Calculated properties

PBEsol on r²SCAN geometries predicts that one impact of a neutral 75 eV Ar atom on bare Si(100), with buckled dimers (p(2×2)) (incident along the normal, on a line that passes 1.79 Å from Si at the top and 0.84 Å from Si 1.4 Å below the top, slab at 0 K, at the moment of the greatest force on the projectile) (remark: not checked against measurements; one trajectory, not a mean) has a potential energy relative to the slab at rest and the projectile at infinity of 20.32 eV.
harmonic transition-state theory on optB88-vdW//rev-vdW-DF2 predicts that the reaction HCOOH* → HCOO* + H* on Mo(321) precovered with 6.3 Br per nm² (1.11 nm² cell) (remark: the same calculation in rev-vdW-DF2 missed its lab check on clean surfaces' barriers) has a log10 kf(200 °C) in s⁻¹ of 11.8, a log10 kf(300 °C) in s⁻¹ of 12.1, a log10 kf(400 °C) in s⁻¹ of 12.4 and a log₁₀(k_−1/s⁻¹), reverse step, per site with θ = 1 for each reacting adsorbate, T = 300 °C of 1.2.
LAK on r²SCAN geometries gives bulk InSb (F-43m) in which 1.56% of the antimony sites are occupied by tellurium (impurity density 2.3×10²⁰ cm⁻³) (periodic array of neutral dopants, at the undoped r2SCAN+rVV10 lattice, no spin-orbit coupling) (remark: not checked against measurements) a free-electron-to-donor ratio n/ND of 1.
transition-state theory on r²SCAN+rVV10 gives the etch step (*N)2(*NH)SiF + HF(g) + NH3(g) → (*N)(*NH)SiF2 + *NH + NH3(g) (HF breaking the Si-N back bond (to *N), with NH3 as the proton's relay) on a-Si3N4 (4.3 F nm⁻², 4.3 NH nm⁻²) (at the Si that starts bonded to F at 1.59, N at 1.69, N at 1.80 and N at 1.84 Å, whose 1.84 Å bond breaks, 1.16 nm² cell) (remark: this method missed its lab check on barriers; its edge-sharing tetrahedra may be unusually reactive; one patch of a glass that a learned potential made; one site of one small amorphous model; the surface is metastable, as it has a lower form) a log base 10 of the per-second reaction rate constant of the adsorbed species at 25 °C of 6.3, a log base 10 of the per-second reaction rate constant of the adsorbed species at 250 °C of 8.9 and a log base 10 of the per-second reaction rate constant of the adsorbed species at 600 °C of 10.3.